First-principles data

At the rev-vdW-DF2//r²SCAN+rVV10 level, the reaction C2H5S* → C2H4 + SH* at a full inhibitor layer of diethyl disulfide (bound by Et2S2 → 2 C2H5S*; 2.8 per nm²) on clean (100)-oriented TiN surface (1.78 nm² supercell) (remark: r2SCAN+rVV10 missed its lab check on layers' densities and losses; a lower path may exist) shows an E_a of 2.05 eV.
According to rev-vdW-DF2//r²SCAN+rVV10, the reaction Mo(CO)6 → Mo(CO)5* + CO on hydroxylated monoclinic HfO2(-111) slab with a terminal OH density of 2.3 nm⁻² and a bridging OH density of 2.3 nm⁻² (1.31 nm² supercell) (remark: r2SCAN+rVV10 missed its lab check on barriers) has a ΔE‡ (from the adsorbed state) of 1.29 eV and an apparent barrier (transition state vs. separated reactants) of 0.66 eV.